(101)-oriented tetragonal CuRhHf4 surface (space group P4/mmm), 12.2 Å thin film
functional: r2SCAN meta-GGA
mean nearest-neighbour (NN) spacing: 2.740 Å
extent of the slab's atomic coordinates along the surface normal: 11.18 Å
separation of the closest pair of atoms: 2.576 Å

rhombohedral KSnF3 (potassium trifluorostannate(II)) (space group R-3), (10-11) face, 5.3 Å thin film
functional: HSE06 hybrid DFT
mean nearest-neighbour (NN) spacing: 2.159 Å
extent of the slab's atomic coordinates along the surface normal: 5.019 Å
separation of the closest pair of atoms: 2.049 Å

BaZnAl3, (100) film, about 13 Å thick, with Ga for the outermost Zn
functional: GGA-PBEsol
mean nearest-neighbour (NN) spacing: 2.807 Å
thickness excluding van der Waals radii: 11.56 Å
substituent–host nearest-neighbor distance in the film: 2.614 Å

monoclinic ordered MoS0.6Se1.4 (space group Cm), 2D sheet, N = 2 layers
functional: r²SCAN+D3(BJ)
mean nearest-neighbour (NN) spacing: 2.464 Å
thickness excluding van der Waals radii: 9.866 Å
average layer-to-layer distance: 6.445 Å

(10-10)-oriented hexagonal AlIrLu surface (space group P-62m), 12.0 Å thin film
functional: r2SCAN meta-GGA
mean nearest-neighbour (NN) spacing: 2.645 Å
extent of the slab's atomic coordinates along the surface normal: 10.72 Å
separation of the closest pair of atoms: 2.517 Å

(100)-oriented monoclinic WTa4C5 surface (space group C2/m), 13.5 Å thin film
functional: r2SCAN meta-GGA
mean nearest-neighbour (NN) spacing: 2.121 Å
extent of the slab's atomic coordinates along the surface normal: 12.35 Å
separation of the closest pair of atoms: 1.997 Å

rhombohedral MgSnF6 (magnesium hexafluorostannate) (space group R-3), (11-20) face, 5.3 Å thin film
functional: HSE06 hybrid DFT
mean nearest-neighbour (NN) spacing: 1.914 Å
extent of the slab's atomic coordinates along the surface normal: 6.090 Å
separation of the closest pair of atoms: 1.867 Å

(001)-oriented monoclinic Ta2Hf2C3 surface (space group C2/m), 10.6 Å thin film
functional: r2SCAN meta-GGA
mean nearest-neighbour (NN) spacing: 2.150 Å
extent of the slab's atomic coordinates along the surface normal: 8.870 Å
separation of the closest pair of atoms: 2.020 Å

(101)-oriented tetragonal Ag3Pt2 surface (space group I4/mmm), 5.5 Å thin film
functional: r2SCAN meta-GGA
mean nearest-neighbour (NN) spacing: 2.687 Å
extent of the slab's atomic coordinates along the surface normal: 4.666 Å
separation of the closest pair of atoms: 2.550 Å

Ti2SnN, (11-20) film, about 8 Å thick (on the ordered crystal's own axes), with Ge for the outermost Sn
functional: GGA-PBEsol
mean nearest-neighbour (NN) spacing: 2.192 Å
thickness excluding van der Waals radii: 6.013 Å
substituent–host nearest-neighbor distance in the film: 2.769 Å

(10-10)-oriented rhombohedral In3Se surface (space group R-3m), 5.7 Å thin film
functional: r2SCAN meta-GGA
mean nearest-neighbour (NN) spacing: 2.922 Å
extent of the slab's atomic coordinates along the surface normal: 5.420 Å
separation of the closest pair of atoms: 2.719 Å

monoclinic ZrTe3 (zirconium tritelluride) (space group P21/m), 2D sheet, N = 2 layers
functional: r²SCAN+D3(BJ)
mean nearest-neighbour (NN) spacing: 2.887 Å
thickness excluding van der Waals radii: 16.92 Å
average layer-to-layer distance: 10.11 Å